Simulation summary

We ran DFT-HSE06 on tetragonal Zr<sub>4</sub>FeCu<sub>3</sub> (P4/mmm, No. 123) and found that its density of states within about 0.2 eV of the Fermi level is 0.506 states/eV per atom, its spin polarisation near the Fermi level is -23.51 % and its largest spin moment on one atom is 2.675 μB.

When orthorhombic CH<sub>3</sub>SiNO (Pnma, No. 62) (6 GPa) is calculated with G0W0+BSE, the binding energy of the lowest direct exciton is 1.499 eV, the energy of the lowest bright exciton is 7.321 eV and the refractive index at 589 nm with excitons is 1.750.

We ran DFT-r2SCAN on cubic ScOs<sub>2</sub> (Fd-3m, No. 227) and found that its Poisson's ratio (Hill average) is 0.427.

When Al5As4Sb (I-4) is calculated with GFN1-xTB (tight binding), the bulk modulus is 68 GPa.

When Ag7Cu (P4/mmm) (+1% biaxial strain in the (110) plane) is calculated with vdW-DF-cx, the density of states within about 0.2 eV of the Fermi level is 0.281 states/eV per atom.

When trigonal Zr<sub>4</sub>S<sub>4</sub>Se<sub>3</sub>Te (P3m1, No. 156) is calculated with DFT (LDA), the calculated band gap is 0.00 eV.

When orthorhombic Pb<sub>6</sub>S<sub>2</sub>SeTe<sub>3</sub> (Pmmm, No. 47) (+1.5% biaxial (001) strain at constant perpendicular cell length) is calculated with DFT-HSE06, the mean distance to the nearest neighbour is 3.158 Å, the shortest distance from Pb to its first shell of neighbours is 3.129 Å and the longest distance from Pb to its first shell of neighbours is 3.239 Å.

When orthorhombic InOBr (indium oxybromide) (Pmmn, No. 59) (in the TlOBr lattice) is calculated with PET-OMAD-S+D3(BJ) (machine-learned potential), the shear modulus (Hill average) is 18.20 GPa, the Young's modulus (Hill average) is 43.07 GPa and the Poisson's ratio (Hill average) is 0.183.

When orthorhombic Ga<sub>2</sub>GeO<sub>5</sub> (Pnnm, No. 58) (20 GPa) is calculated with DFT-HSE06, the calculated band gap is 5.05 eV.

When tetragonal CrNbCN (P4/mmm, No. 123) is calculated with SevenNet-l3i5 (machine-learned potential), the bulk modulus is 261 GPa.

We ran PBEsol+U on MnH12TeO9 (R3, No. 146) (under an applied pressure of 3 GPa) (remark: doubtful) and found that its hole mass (harmonic mean over directions) is 6.217 m_e.

We ran HISS on SnO2 (C2/m) and found that its calculated smallest direct gap is 4.680 eV. In experiments on SnO2 (P42/mnm), the band gap is 3.6 eV (n-type).